Calculated properties

HSE06-D3(BJ)//r²SCAN+rVV10 gives the reaction H* + Br* → HBr(g) (recombinative desorption) at the two atoms of one dimer (Ge-H and Sn-Br) on H-terminated Ge(001)-(2×1) except at the reaction site (2.56 nm² cell) (remark: r2SCAN+rVV10 missed its lab check on barriers; no saddle was found) an E_act of 2.17 eV. LAK on r²SCAN geometries predicts that an O atom (bonded to 2 In and 2 Zn; 4.00 Å from the defect) at an O vacancy (charge 0; the missing O was bonded to 1 In and 2 Zn; nearest metals Zn at 1.7 Å, In at 1.8 Å, Zn at 2.4 Å, In at 3.5 Å and In at 3.5 Å) in amorphous InZnO_x (In/Zn = 2/1) (remark: such values missed their lab check; a learned potential made the glass; includes a lasting rearrangement of the glass) has a ¹⁷O quadrupolar coupling constant C_Q of -1.85 MHz. LAK with a full core hole on r²SCAN geometries predicts that an O atom (of a hydroxyl; neighbours In at 2.13 Å (which has 6 O), In at 2.17 Å (6 O); H at 0.980 Å; 0.98 Å from the defect) at interstitial H (charge +1; as a hydroxyl; nearest metals Ga at 2.4 Å, In at 2.5 Å, Ga at 2.6 Å, In at 2.7 Å and Ga at 2.8 Å) in amorphous InGaO_x (In/Ga = 1/2) (remark: such values missed their lab check; a learned potential made the glass) has an O K-edge absorption onset shift relative to the same atom without the defect of 1.90 eV and a shift in the center of gravity of the O K-edge absorption relative to the same atom without the defect of 1.02 eV. r²SCAN with HSE06 band edges predicts that P on O's site in cubic Sc2O3 [Ia-3] (remark: a further charge may be stable; this method missed its lab check) has an upper limit of the stable charge-state range of 7 e. DD-PBE0 on HSE06 geometries predicts that a defect pair of a N dopant on an O site and an Y dopant on a Zr site in zircon (ZrSiO₄) (charge 0, spin 1, about Cs symmetry, nucleus: Y with 7 O at 2.20 to 2.38 Å and 1 N at 2.69 Å, part of the defect, 2.69 Å from the atom with the most spin) has a spin-up minus spin-down electron count in the atom's Voronoi cell of 0.013 electrons. hybrid DFT (HSE06) gives a defect pair of a C dopant on an O site and a Lu dopant on a Hf site in monoclinic HfO₂ (charge 0, spin 1/2, on the O site with 3 Hf at a mean 2.08 Å, about C1 symmetry, nucleus: O with 3 Hf at 2.04 to 2.13 Å, 2.72 Å from the atom with the most spin) (remark: the sign means little, as η is near 1) a ¹⁷O quadrupolar coupling constant CQ of -0.78 MHz and a nuclear quadrupole coupling asymmetry η of 0.95. LAK on r²SCAN geometries gives an H atom (neighbours Ga at 1.59 Å (which has 3 O), Zn at 1.84 Å (4 O); nearest O at 2.49 and 2.59 Å) at an O vacancy with one H 3.4 Å away (charge -1; as H on metal; the missing O was bonded to 2 Ga and 2 Zn; the metals nearest to the vacant site are Zn at 1.3 Å, Zn at 1.6 Å, Ga at 2.3 Å, In at 2.8 Å and Ga at 3.2 Å) in amorphous InGaZnO4 (cooled at 3 K/ps) (remark: such values missed their lab check, which had only other elements; a learned potential made the glass; it may ionize in a larger cell; metals trap two of the electrons, and in HSE06 such forms are almost never as stable as charge +1) a quadrupolar coupling C_Q(²H) of 0.089 MHz and an asymmetry parameter of the nuclear quadrupole interaction of 0.05. HSE06 on r²SCAN geometries predicts that 4H-SiC (P63mc) with Pb on 2.78% of the C sites (1.3×10²¹ cm⁻³) (periodic array of neutral dopants, site beside 4 Si (hexagonal), at the undoped r2SCAN lattice, site symmetry 3m, no spin-orbit coupling) (remark: not checked against measurements; another form is close in energy, and other methods may prefer it) has an electron–dopant scattering potential (rms matrix element × cell volume) for states 0.79 Å⁻¹ apart and 0.40 eV from the band edge of 76 eV Å³. DFT (LDA) predicts that ZrO₂:Ga (Pca2₁, 6.25% cation-site substitution, 1.56% of O sites vacant for charge balance) ((001) film at +1% biaxial strain, one quasi-random Zr30Ga2O63 cell, uniform polarization reversal with the polar and spacer layers swapping roles) (remark: not checked against measurements) has a ΔE(reversed − initial), same dopant site occupancy of 19.7 meV per formula unit and a Ps = ΔP/2 along the c axis of 42.1 μC/cm2. r²SCAN+rVV10//rev-vdW-DF2 gives the reaction Ni(tmeda)Cl* → Ni(tmeda)* + Cl* on Al-terminated Ni2Al3(10-11) (tmeda: tetramethylethylenediamine) (remark: the same calculation in rev-vdW-DF2 missed its lab check) an intrinsic activation energy of the surface step, from the adsorbed reactant of 0.30 eV. r²SCAN+rVV10 gives a Cl atom (in a molecule with no bond to the surface; bonded to Si; one of 6 alike) of intact adsorbed Si2Cl6 on bare Ir(111) (coverage 0.98 per nm²) (remark: at best metastable, as a reacted form is lower) a length of the Cl–Si bond of 2.04 Å and a height above the topmost non-hydrogen atom of the adsorbate-free surface of 3.4 Å. LAK on r²SCAN geometries gives an O atom (of a hydroxyl; neighbours Ga at 2.00 Å (which has 5 O), Zn at 2.00 Å (4 O), Zn at 2.12 Å (4 O); H at 0.981 Å; 0.98 Å from the defect) at interstitial H (charge -1; as a hydroxyl; nearest metals Zn at 2.4 Å, Ga at 2.5 Å, Zn at 2.6 Å, Ga at 2.6 Å and In at 3.1 Å) in amorphous In-Ga-Zn oxide (In:Ga:Zn = 1:4:1) (remark: such values missed their lab check; a learned potential made the glass; metals trap two of the electrons, and in HSE06 such forms are almost never as stable as charge +1; includes a lasting rearrangement of the glass) a ¹⁷O quadrupolar coupling constant C_Q of -4.77 MHz and an asymmetry parameter of the nuclear quadrupole interaction of 0.44. HSE06 on r²SCAN geometries gives an O atom (bonded to 4 In; 3.44 Å from the defect) at an O vacancy holding two H (charge +2; as one H on metal and a hydroxyl; the missing O was bonded to 1 In and 2 Ga; nearest metals Ga at 1.9 Å, Ga at 2.2 Å, In at 2.8 Å, In at 3.4 Å and In at 3.5 Å) in a-InGaZnO (In:Ga:Zn = 3:1:1) (remark: such values missed their lab check; a learned potential made the glass) a ¹⁷O quadrupolar coupling constant C_Q of 1.61 MHz. RPBE//r²SCAN+rVV10 predicts that the reaction C-H* + ZnEt2 → C-ZnEt* + C2H6 (ligand exchange on a hydrogen-ended surface) on diamond(111) slab whose top C atoms each bear a single H (0.88 nm² cell) (remark: not checked against measurements) has an E_ads of the unreacted molecule (negative = bound) of 0.29 eV, an E(separated products) − E(separated reactants) of 0.26 eV, an E_rxn with the gaseous product still adsorbed, relative to the separated reactants of 0.44 eV and an E_des of the gaseous product of -0.17 eV. r²SCAN on HSE06 geometries gives a defect pair of a C dopant on an O site and a Ge dopant on a Zr site in monoclinic ZrO₂ [No. 14] (charge +1, spin 1/2, on the O site with 4 Zr at a mean 2.21 Å, about C1 symmetry, nucleus: Zr with 7 O at 2.02 to 2.33 Å, 3.24 Å from the atom with the most spin) (remark: this charge is never the stable one) a quadrupolar coupling constant of ⁹¹Zr of -37.8 MHz and a spin-up minus spin-down electron count in the atom's Voronoi cell of 0.011 electrons. r²SCAN-D4/SMD//B3LYP-D4 gives the aqueous cleavage of the Si-O bond of Si(OH)3-OB(OH)2 (a cluster model of borosilicate glass) by two HF (3 further explicit waters, etchant at 1 mol/L, its parts already together, associative path) (remark: this method missed its lab check) a free energy of the pre-reaction complex with respect to the isolated reactants at 25 °C of 13.3 kJ/mol, a free energy of TS1 with respect to the isolated reactants at 25 °C (Si–F formation with 3 H transfers) of 46.6 kJ/mol, a G_rel of the 1st intermediate (adduct, T = 25 °C, referenced to separated reactants) of 26.8 kJ/mol, a Gibbs free energy change from the separated reactants to the second intermediate, an adduct, at 25 °C of 26.6 kJ/mol, a ΔG‡ for Si-O bond cleavage via TS3 measured from the separated reactants at 25 °C of 39.1 kJ/mol and a relative free energy of the product complex (PC) at 25 °C, with the sum of the isolated reactants set to zero of 1.2 kJ/mol. PBE0-D3(BJ)/SMD//B3LYP-D4 predicts that the aqueous cleavage of the B-O bond of B(OH)2-OPO(OH)2 (a cluster model of borophosphosilicate glass) by water (helped by H3PO4) (3 further explicit waters, etchant at 1 mol/L, associative path) (remark: this method missed its lab check) has a Δ‡G at 25 °C (greatest increase from the reactants or any preceding local minimum) of 34.1 kJ/mol and a log10 of the Eyring rate constant per bond (s⁻¹) at 25 °C and 1 M etchant of 6.8. RPBE ΔSCF on r²SCAN+rVV10 geometries predicts that a Cl atom (bonded to 3 Ta of the surface; one of 3 alike) of reacted WCl5 (split into ClW (on Ta) and 4 × Cl (on Ta)) on clean (110) surface of tantalum (coverage 0.81 per nm²) (remark: not checked against measurements; other products may be lower) has a Cl 2p3/2 binding energy shift relative to Cl bonded to H in gas-phase HCl (work function of the adsorbate-free surface added) of -3.11 eV. DFT (r2SCAN) predicts that Ti-site W in amorphous TiSi (mean over sites) (remark: not checked against measurements; a learned potential made the glass; only 2 sites gave a value; sites were chosen for an easy hop of the host's atom) has a binding energy with an adjacent titanium vacancy, positive when binding is favorable of -0.13 eV and a vacancy-hop activation energy relative to Ti self-diffusion (migration barrier difference minus binding energy) of 0.53 eV. DD-PBE0 on HSE06 geometries predicts that a defect pair of an Ag dopant on a Zn site and an O monovacancy in wurtzite ZnO [No. 186] (charge +2, spin 1/2, about Cs symmetry, nucleus: Ag with 3 O at 2.04 to 2.13 Å, part of the defect and with the most spin) has a spin-up minus spin-down electron count in the atom's Voronoi cell of 0.398 electrons. PBEsol ΔSCF on r²SCAN+rVV10 geometries gives an N atom (bonded to 2 C and Zr, and to Si of the surface) of intact adsorbed ZrCp(NMe2)3 on a-Si₃N₄ surface at coverages of 4.3 nm⁻² for NH₂ and 4.3 nm⁻² for NH (coverage 0.86 per nm²) (remark: not checked against measurements; one small patch, and a learned potential made the glass; the surface is metastable, as it has a lower form; partly dissociated, with a bond stretched by over 18%; a bond of the surface opens) a ΔBE N 1s vs. isolated ZrCp(NMe2)3 molecule (N bonded to 2 C and Zr, 3-atom average) of 0.54 eV. DD-RSH-CAM gives a Gd dopant on a Ta site in orthorhombic Ta₃N₅ (on the 4c site with 6 N neighbours at a mean 2.08 Å) (remark: this charge state isn't settled) a nearest-neighbour Gd–N distance, charge state +2 of 2.31 Å, a Gd displacement from the ideal lattice site, charge state +2 of 0.30 Å, a nearest-neighbour Gd–N distance, charge state +1 of 2.30 Å, a Gd displacement from the ideal lattice site, charge state +1 of 0.27 Å, a nearest-neighbour Gd–N distance, charge state -2 of 2.21 Å and a Gd displacement from the ideal lattice site, charge state -2 of 0.02 Å. hybrid DFT (HSE06) predicts that interstitial H next to interstitial O in β-Ga2O3 [C2/m] (net spin 1 μB at charge 0 and 0 μB at charge -1, in a metastable form at charge -1) (remark: one charge is never the lowest (negative U)) has a transition level ε(−1/0) measured from the VBM of 2.45 eV and a transition level ε(−1/0) measured down from the CBM of 1.76 eV. r²SCAN ΔSCF gives a Zn atom (neighbours O at 1.91, 2.00 and 2.05 Å; H at 1.62 Å; nearest metal Zn at 2.82 Å; 1.62 Å from the defect) at an O vacancy holding two H (charge 0; as two H on metals; the missing O was bonded to 2 Ga and 1 Zn; nearest metals Ga at 1.7 Å, Ga at 2.0 Å, Zn at 2.4 Å, Zn at 3.0 Å and Zn at 3.3 Å) in amorphous GaZnO_x (Ga/Zn = 1/1) (remark: not checked against measurements; a learned potential made the glass) a ΔBE(Zn 2p) relative to the Zn mean in the defect-free film of 0.16 eV. HSE06 on r²SCAN geometries gives Mg on Si's site at the Si core of the basal 90° Shockley partial in SiC [P63mc] (4H polytype, Burgers vector 1/3⟨1-100⟩, line along ⟨11-20⟩, glide plane (0001), core structure: glide set, with the double-period reconstruction, one defect per 12.3 Å of line) (remark: not checked against measurements) a most stable charge state at the dislocation core with the Fermi level at mid-gap of 0.00 e, an equilibrium charge state q in the bulk for EF = E_VBM + Eg/2 of -2 e, a core-site defect level (+2/+1) above bulk Ev of 0.86 eV, a core-site defect level (+1/0) above bulk Ev of 0.91 eV, a core-site defect level (0/-2) above bulk Ev of 1.83 eV and a bulk defect level (+1/0) above Ev of 0.32 eV. ωB97X-D3(BJ) gives gaseous IrH(CH2CHCH2)(SiHCl2)(CO)3 a μ_tot of 3.92 D. r²SCAN+rVV10 predicts that perovskite BaTiO3 with 2 Nd for Ba and 1 Ba vacancy in 8 formula units (lowest arrangement found, stress-free, space group P4mm) (remark: not checked against measurements) has a largest oxygen shift from the ideal position of 0.20 Å. r²SCAN on HSE06 geometries gives a defect pair of a Hf dopant on a La site and a Zr dopant on a La site in hexagonal La₂O₃ [No. 164] (charge +1, spin 1/2, about Cs symmetry, nucleus: O with 1 Zr at 2.07 Å and 3 La at 2.40 to 2.44 Å, 2.07 Å from the atom with the most spin, mean of 2 alike) (remark: this charge is never the stable one; the sign means little, as η is near 1) a ¹⁷O quadrupolar coupling constant CQ of -0.58 MHz. PBEsol ΔSCF on r²SCAN geometries gives an N atom (bonded to 5 Ta at 2.06 to 2.21 Å; 2.4 Å from the defect's centre; 2.1 Å into the electrode from the electrode's outer plane) at interstitial O (3.4 Å into the electrode from the electrode's outer plane) in a stack of monoclinic-phase HfO₂(001) capacitor with TaN(001) electrodes (remark: atoms' shifts narrowly missed their lab check; one small model of the interface; the stack has a lower, rebuilt form; includes a wider rearrangement of the stack) an EB(N 1s, with defect) − EB(N 1s, same atom without defect) of -0.78 eV, a N 1s binding-energy shift excluding final-state screening, vs. the same atom with no defect of -0.80 eV and a final-state contribution to the N 1s core-level shift relative to the same atom without the defect of 0.02 eV. harmonic transition-state theory on rev-vdW-DF2 predicts that the reaction HI* → H* + I* on Mo(110) precovered with 2.3 acac per nm² (1.75 nm² cell, acac: acetylacetonate) (remark: this method missed its lab check on clean surfaces' barriers; the layer has a lower arrangement that the search missed; the saddle is mainly another motion than the bond's breaking) has a log10 k_fwd (s⁻¹) at 200 °C of 8.3, a log10 k_fwd (s⁻¹) at 300 °C of 9.1 and a log10 k_fwd (s⁻¹) at 400 °C of 9.7. DD-RSH-CAM gives Zn on Al's site in Al2SbAs [P-4m2] (an ordered alloy) (remark: a further charge may be stable; this method missed its lab check) an upper limit of the stable charge-state range of 0.00 e and a lowest stable charge state of -1 e. DFT (r2SCAN) predicts that an added Zr atom in a-InGaZnO₄ (charge +4, mean over cells) (remark: a learned potential made the glass) has a Bader charge of zirconium (Zr) at the saddle point of the diffusion hop of 2.65 e, a total magnetic moment at the transition state of migration of 0.0 μB, a nearest-neighbor distance of Zr at the transition state of migration of 1.97 Å and a network deformation energy of the glass in the activated state of the diffusion hop of 10.57 eV.